{"compound": "TiNb2O4 (titanium niobium oxide)", "space_group": "Amm2", "method": "r2SCAN+U", "density [g/cm³]": 5.89, "energy above competing phases [meV/atom]": 46, "states at Fermi level [per eV per atom]": 0.11}
{"compound": "TiMo3Sn2", "space_group": "P4/mmm", "method": "r2SCAN meta-GGA", "density [g/cm³]": 8.87, "energy above competing phases [meV/atom]": 247, "cohesive energy [eV/atom]": 4.56, "states at Fermi level [per eV per atom]": 0.77}
{"compound": "Sr4NiO5", "space_group": "Pmmm", "method": "r2SCAN+U", "density [g/cm³]": 5.27, "energy above competing phases [meV/atom]": 52}
{"compound": "Mn2O3(OH)", "space_group": "Pm", "method": "r2SCAN+U", "density [g/cm³]": 4.62, "energy above competing phases [meV/atom]": 3}
{"compound": "Ni2In-type MnPtGa", "method": "r2SCAN meta-GGA", "density [g/cm³]": 11.75, "energy above competing phases [meV/atom]": -38, "cohesive energy [eV/atom]": 4.57, "states at Fermi level [per eV per atom]": 0.30}
{"compound": "Cu2TiO4", "space_group": "I41/amd", "method": "r2SCAN meta-GGA", "density [g/cm³]": 5.00, "energy above competing phases [meV/atom]": 78, "cohesive energy [eV/atom]": 5.19}
{"compound": "MgAl2S4 (magnesium aluminum sulfide)", "space_group": "Pmn21", "method": "r2SCAN meta-GGA", "density [g/cm³]": 2.22, "energy above competing phases [meV/atom]": 18, "cohesive energy [eV/atom]": 4.34}
{"compound": "La3Ru7", "space_group": "P321", "method": "r2SCAN meta-GGA", "density [g/cm³]": 9.36, "energy above competing phases [meV/atom]": 59, "cohesive energy [eV/atom]": 5.67, "states at Fermi level [per eV per atom]": 0.71}
{"compound": "GeNbO4", "space_group": "Cc", "method": "r2SCAN meta-GGA", "density [g/cm³]": 5.37, "energy above competing phases [meV/atom]": 43, "cohesive energy [eV/atom]": 5.94}
{"compound": "NiP (nickel phosphide)", "space_group": "Cmc21", "method": "r2SCAN meta-GGA", "density [g/cm³]": 6.08, "energy above competing phases [meV/atom]": 45, "cohesive energy [eV/atom]": 4.46, "states at Fermi level [per eV per atom]": 0.37}
{"compound": "Ga2Ge (gallium germanide)", "space_group": "Cmce", "method": "r2SCAN meta-GGA", "density [g/cm³]": 5.91, "energy above competing phases [meV/atom]": 127, "cohesive energy [eV/atom]": 3.06, "states at Fermi level [per eV per atom]": 0.24}
{"compound": "Mn2SiO6", "space_group": "C2/m", "method": "r2SCAN+U", "density [g/cm³]": 4.73, "energy above competing phases [meV/atom]": 73}